Calculations on TiVSiGe [Pmm2] (+1.2% biaxial strain in the (001) plane) with DFT-PBE yield a DOS within ~0.2 eV of E_F of 0.635 states/eV per atom, an elastic strain energy of 3.391 meV per atom and a mean in-plane stress σ_∥ (positive = tensile) of 3.203 GPa. With DFT-PBE, we obtain for Sn2ZnO3 [Immm] a calculated band gap E_g of 0.00 eV.